Calculated properties

When V_O defect in the interface region of SiO<sub>2</sub> on Si(111) (d = 0.6 Å from interface 1 into a-SiO<sub>2</sub>, local coordination 2 × Si) is calculated with HSE06 (remark: one site in one model; this method missed its lab check), the effective electron correlation energy, U_eff, of the defect in charge state +1 is -0.63 eV.
We ran HSE06 on an N vacancy near the interface of SiO2 on Si3N4 (model 2) (2.2 Å into the amorphous Si3N4 from interface 2, at a site bonded to 3 Si) (remark: one site in one model; the defect moves or rebonds away from this site; this method missed its lab check) and found that its effective electron correlation energy, U_eff, of the defect in charge state -2 is -0.52 eV.
We ran HISS on interstitial C near the interface of nitrided SiO2 on the polar faces of 4H-SiC (1.8 Å into the amorphous SiO2 from interface 1, the Si face, (0001), of 4H-SiC against nitrided SiO2, bonded to 1 C + 1 H at charge +2, bonded to 1 C + 2 Si at charge -2) (remark: one site in one model; its rebonding leaves an atom further out short of a bond; the defect moves or rebonds away from this site; not converged with the cell's size; the same calculation in HSE06 missed its lab check) and found that its effective electron correlation energy, U_eff, of the defect in charge state +1 is -0.16 eV.
We ran HISS on interstitial carbon near the interface between amorphous Al<sub>2</sub>O<sub>3</sub> and the underlying amorphous InGa<sub>3</sub>Zn<sub>2</sub>O<sub>8</sub> (0.8 Å into the amorphous InGa3Zn2O8 from interface 2, bonded to 1 Ga + 2 O at charge +2, bonded to 1 Ga + 1 In + 1 O at charge 0) (remark: one site in one model; includes a wider rearrangement of the stack; the same calculation in HSE06 missed its lab check) and found that its effective electron correlation energy, U_eff, of the defect in charge state +1 is -1.16 eV.